Calculated properties

GGA-PBEsol predicts that tetragonal Ni2Co2Fe (#107) has a lattice constant a of 2.460 Å, a lattice constant c of 17.43 Å, a density of 9.166 g/cm³, a mean distance to the nearest neighbour of 2.443 Å and a shortest distance between two atoms of 2.421 Å.
r²SCAN gives Lu-site Ti (Ti_Lu) in scheelite-type lutetium orthovanadate (#88) (1/4 substitution) a lattice constant a of 4.894 Å, a lattice constant c of 10.88 Å, a mean distance from the doped site to its 8 nearest neighbours of 2.155 Å and a change in volume per atom of -3.995 %.
r²SCAN predicts that Cr-site Ti (Ti_Cr) in tetragonal ZnCrZr2 (#123) (1/8 substitution) (remark: doubtful) has a lattice constant a of 3.293 Å, a lattice constant c of 6.880 Å and a change in volume per atom of 5.278 %.
r²SCAN predicts that F-site O (O_F) in hexagonal lanthanum fluorosulfide (LaSF) (#187) (1/18 substitution) has a lattice constant a of 4.130 Å, a lattice constant c of 4.054 Å, a mean distance from the doped site to its 3 nearest neighbours of 2.251 Å and a change in volume per atom of 0.226 %.